Within harmonic transition-state theory on optB88-vdW//rev-vdW-DF2, the reaction HCOOH* → HCO* + OH* on Mo(110) precovered with 1.1 PhMe per nm² (surface cell area 1.75 nm²) (remark: the same calculation in rev-vdW-DF2 missed its lab check on clean surfaces' barriers; any barrier to entering the layer is left out) is found to have a log10(reaction probability per collision from the gas) at 300 °C, site blocking by the layer ignored of 0.0.
Within harmonic transition-state theory on RPBE//rev-vdW-DF2, the reaction Ru(Me-amd)2(CO)2* → Ru(Me-amd)2(CO)* + CO* on Ru(0001) precovered with 5.7 NH per nm² (1.59 nm² cell, Me-amd: N,N'-dimethylacetamidinate) (remark: may be too fast, as any rise to the separated fragments isn't counted) is found to have a log10(reaction probability per collision from the gas) at 300 °C, site blocking by the layer ignored of -23.1.